{"compound": "NaInP", "space_group": "C2/m", "system": "Pb_P center, 1 in 12", "method": "AM05", "remark": "doubtful: it includes the strain energy of another functional's geometry", "ΔE_sub [eV]": 1.42}
{"compound": "MgSc2Au4Al", "space_group": "R-3m", "system": "Li_Mg center, 1 in 4", "method": "r2SCAN+D3(BJ)-ATM", "remark": "doubtful: it includes the strain energy of another functional's geometry", "ΔE_sub [eV]": 0.18}
{"compound": "BaO", "space_group": "P4_2/mnm", "system": "La_Ba center, 1 in 16", "method": "r2SCAN meta-GGA", "remark": "doubtful", "ΔE_sub [eV]": -1.17}
{"compound": "rock-salt InP", "space_group": "Fm-3m", "system": "Al_In center, 1 in 16", "method": "HSE06 hybrid DFT", "ΔE_sub [eV]": -0.51}
{"compound": "TaMo4S6Se4", "space_group": "Cm", "system": "P_Se center (site 2 of 4), 1 in 8", "method": "HSE06+D3(BJ)", "ΔE_sub [eV]": 1.41}
{"compound": "VNi3Se4", "space_group": "P-43m", "system": "Mn substituting for V, 1 in 4", "method": "r2SCAN meta-GGA", "remark": "doubtful: the cells may be in different spin or electronic states, so their differences needn't come from the stated change", "ΔE_sub [eV]": 0.56}
{"compound": "CuIrS2", "space_group": "P2_1/m", "system": "Sn_Ir center, 1 in 8", "method": "r2SCAN meta-GGA", "ΔE_sub [eV]": 0.50}
{"compound": "BiAlF6", "space_group": "R-3", "system": "Ge substituting for Bi, 1 in 4", "method": "DFT (PBEsol)", "ΔE_sub [eV]": 2.02}
{"compound": "SrPd2Ga5", "space_group": "Immm", "system": "La_Sr center, 1 in 4", "method": "r2SCAN meta-GGA", "ΔE_sub [eV]": -0.72}
{"compound": "Cu2HgSiSe4", "space_group": "Pmn2_1", "system": "Sn_Si center, 1 in 4", "method": "DFT-LDA", "remark": "doubtful: it includes the strain energy of another functional's geometry", "ΔE_sub [eV]": 0.42}
{"compound": "BaAuSbTe3", "space_group": "P2_1/m", "system": "As_Te center (next to 1 Au and 2 Sb), 1 in 12", "method": "r2SCAN+SOC", "ΔE_sub [eV]": 0.55}
{"compound": "Ga3Al5P4As4", "space_group": "P1", "system": "Si_Ga center (site 3 of 3), 1 in 6", "method": "DFT-LDA", "remark": "doubtful: it includes the strain energy of another functional's geometry", "ΔE_sub [eV]": 1.21}
{"compound": "N5S5Cl", "space_group": "C2/c", "system": "C substituting for N (site 1 of 3), 1 in 20", "method": "SevenNet-l3i5+D3(BJ) (machine-learned potential)", "ΔE_sub [eV]": 1.86}
{"compound": "TiCoAs", "space_group": "Pnma", "system": "Nb substituting for Ti, 1 in 8", "method": "HSE06 hybrid DFT", "remark": "doubtful: it includes the strain energy of another functional's geometry", "ΔE_sub [eV]": 0.76}
{"compound": "La3HfBi5", "space_group": "P6_3/mcm", "system": "Ta_Hf center, 1 in 4", "method": "OFR2", "remark": "doubtful: it includes the strain energy of another functional's geometry", "ΔE_sub [eV]": 1.41}
{"compound": "Zr4NiC3", "space_group": "P6_3/mmc", "system": "P_C center (site 1 of 2), 1 in 18", "method": "HSE06 hybrid DFT", "ΔE_sub [eV]": 0.12}
{"compound": "Cs2NaLiTe2", "space_group": "P-4m2", "system": "I_Te center, 1 in 8", "method": "LAK", "remark": "doubtful: it includes the strain energy of another functional's geometry", "ΔE_sub [eV]": 0.94}
{"compound": "Y2Sc2GaN5", "space_group": "R3m", "system": "Mn substituting for Sc (site 2 of 2), 1 in 6", "method": "r2SCAN meta-GGA", "ΔE_sub [eV]": 3.97}
{"compound": "ScCo2ZnGe2", "space_group": "P-3m1", "system": "Ni substituting for Co, 1 in 12", "method": "r2SCAN+rVV10", "ΔE_sub [eV]": -0.39}
{"compound": "Ga8Te3Se3S2", "space_group": "Cm", "system": "Sn substituting for Ga (site 4 of 8), 1 in 16", "method": "DFT-LDA", "remark": "doubtful: it includes the strain energy of another functional's geometry", "ΔE_sub [eV]": 1.25}
{"compound": "Sc2In3Ga3N8", "space_group": "P3m1", "system": "B_Ga center (site 1 of 3), 1 in 12", "method": "DFT (PBEsol)", "ΔE_sub [eV]": 0.94}
{"compound": "Sc3AlO", "space_group": "Pm-3m", "system": "Ge substituting for Al, 1 in 8", "method": "PET-MAD-S 1.6 (machine-learned potential)", "ΔE_sub [eV]": -0.37}
{"compound": "Ti5In3", "space_group": "Cmmm", "system": "Ga substituting for In (next to 4 In and 8 Ti), 1 in 12", "method": "DFT (PBEsol)", "ΔE_sub [eV]": -0.36}
{"compound": "Sr3Ga2Sn3", "space_group": "P21/m", "system": "Ge substituting for Sn (9-fold site), 1 in 12", "method": "MACE-MPA-0+D3(BJ) (machine-learned potential)", "ΔE_sub [eV]": 0.11}